Simulation summary

We ran SevenNet-0 (machine-learned potential) on CdHgZn2Te4 (space group R3m) and found that its volume is 32.9 Å³ per atom.
When TiZrSnC (space group #186) (at the lattice parameters of ScZrSnC) is calculated with r2SCAN meta-GGA, the resistivity at 300 K is 24.6 μΩ cm.
We ran DFT (PBEsol) on MgTiAgIn (space group P4mm) and found that its volume is 18.5 Å³ per atom.
When ordered Zn₂PI₀.₅Br₀.₅ (space group #82) is calculated with r2SCAN meta-GGA, the lowest optical phonon at the zone centre (negative if imaginary) is 35.03 cm⁻¹, the mean electronic relative permittivity is 6.146, the long-wavelength refractive index (mean over directions) is 2.479 and the birefringence (extraordinary less ordinary index) is 0.003.
We ran r²SCAN+SOC on Sc₄Au₃ (space group #166) and found that its density of states within about 0.2 eV of the Fermi level is 0.928 states/eV per atom.
We ran r2SCAN meta-GGA on Y₂LuGaO (space group #123) (under an applied pressure of 15 GPa) and found that its lowest optical phonon at the zone centre (negative if imaginary) is 114.4 cm⁻¹.
When ordered ZnS₀.₇₅Te₀.₂₅ (space group #25) is calculated with DFT-LDA, the energy of formation is -0.53 eV per atom.
We ran r²SCAN0 on ordered HgSe₀.₁₂₅Te₀.₈₇₅ (space group #156) and found that its calculated smallest direct gap is 0.513 eV.
When InBPSb (space group #25) is calculated with MGGAC, the calculated band gap is 0.00 eV.
We ran r2SCAN meta-GGA on AlB₂N₃ (space group #44) (ε_[010] = -1.5%, uniaxial) and found that its lowest optical phonon at the zone centre (negative if imaginary) is 364.3 cm⁻¹, its mean lattice thermal conductivity at 300 K is 150.5 W/(m K) and its mean lattice thermal conductivity at 300 K with a single isotope of each element is 160.2 W/(m K).
We ran DFT (PBEsol) on BaCdIn3 (space group I4mm) (remark: without LO-TO splitting) and found that its top optical phonon is 158 cm⁻¹.
We ran MACE-MPA-0 (machine-learned potential) on Pb₃ZnSe₃Te (space group #160) (remark: without LO-TO splitting) and found that its top optical phonon is 158 cm⁻¹.